Computed values

Formula	Case	Theory	Remark	Result
In_2 on NH-terminated TiN(111), NH filling every site of the next N layer	most stable configuration found, no reaction with the surface	RPBE	the same calculation in r2SCAN+rVV10 missed its lab check; an idealized termination	energy per atom to break the cluster up completely into isolated adatoms on the surface -0.13 eV; E_(N−1) + E_1 − E_N (adsorbed clusters and isolated adatom) -0.26 eV; cohesive energy per atom of the adsorbed cluster, including its bonding to the surface, vs. free atoms (positive = bound) 1.04 eV
a 3-atom Sb cluster on θ-TaN(0001), with a full layer of NH in the places of the next N	lowest form found, unreacted with the surface	r2SCAN+rVV10	this method missed its lab check; the program warned about an electronic state; the slab's magnetism may be an artefact; an idealized termination	energy per atom to break the cluster up completely into isolated adatoms on the surface 1.12 eV; E_(N−1) + E_1 − E_N (adsorbed clusters and isolated adatom) 1.79 eV; cohesive energy per atom of the adsorbed cluster, including its bonding to the surface, vs. free atoms (positive = bound) 2.02 eV
cluster of 4 Zn atoms on the bare RuO₂(110) surface	most stable configuration found, no reaction with the surface	DFT (PBEsol)	the same calculation in r2SCAN+rVV10 missed its lab check; the slab's magnetism may be an artefact	energy per atom to break the cluster up completely into isolated adatoms on the surface 0.48 eV; E_(N−1) + E_1 − E_N (adsorbed clusters and isolated adatom) 0.53 eV; per-atom energy with the bulk metal as zero -0.09 eV; cohesive energy per atom of the adsorbed cluster, including its bonding to the surface, vs. free atoms (positive = bound) 1.68 eV; reaction energy for dissociation into adsorbed fragments of 2 and 2 atoms -0.44 eV
cluster of 3 Al atoms on adsorbate-free Si(100) in the p(2×2) buckled-dimer reconstruction	most stable configuration found, no reaction with the surface	rev-vdW-DF2	the same calculation in r2SCAN+rVV10 missed its lab check	energy per atom to break the cluster up completely into isolated adatoms on the surface 0.48 eV; E_(N−1) + E_1 − E_N (adsorbed clusters and isolated adatom) 0.51 eV
adsorbed Mn4 cluster on an α-cristobalite SiO₂(101) slab with areal densities of 2.4 nm⁻² for OSi(CH3)3 and 2.4 nm⁻² for OH	most stable configuration found, no reaction with the surface	rev-vdW-DF2	the same calculation in r2SCAN+rVV10 missed its lab check; an atom lies within the surface; may include a change of the surface itself; includes the cost of raising sunken adatoms to the surface; rests on an intact structure that is metastable against reacting with the surface; a cluster changed between flat and heaped in this method; the flat form may be barely stable, or a saddle; its magnetic state differs between methods; the flat form isn't level	energy per atom to break the cluster up completely into isolated adatoms on the surface 0.91 eV; E_(N−1) + E_1 − E_N (adsorbed clusters and isolated adatom) 1.61 eV
cluster of 5 Co atoms on the bare GaN(101̄0) surface	most stable configuration found, no reaction with the surface	DFT (PBEsol)	the same calculation in r2SCAN+rVV10 missed its lab check; the intact adatom is only metastable; its magnetic state differs between methods	energy per atom to break the cluster up completely into isolated adatoms on the surface 1.04 eV; E_(N−1) + E_1 − E_N (adsorbed clusters and isolated adatom) 1.44 eV
iridium cluster (6 atoms) on α-phase Al₂O₃(0001) (fluorinated, 15.3 μ-F per nm²)	most stable configuration found, no reaction with the surface	r2SCAN+rVV10	this method missed its lab check	energy per atom to break the cluster up completely into isolated adatoms on the surface 3.83 eV; E_(N−1) + E_1 − E_N (adsorbed clusters and isolated adatom) 5.49 eV; per-atom energy with the bulk metal as zero 3.49 eV; cohesive energy per atom of the adsorbed cluster, including its bonding to the surface, vs. free atoms (positive = bound) 4.09 eV; reaction energy for dissociation into adsorbed fragments of 4 and 2 atoms 5.90 eV; reaction energy for dissociation into adsorbed fragments of 3 and 3 atoms 7.13 eV
3-atom aluminum cluster supported on β-Si₃N₄(101̄0) bearing 4.5 NH₂ and 4.5 NH per square nanometre	most stable configuration found, no reaction with the surface	r2SCAN+rVV10	this method missed its lab check; may include a change of the surface itself; the flat form isn't level	energy per atom to break the cluster up completely into isolated adatoms on the surface 0.97 eV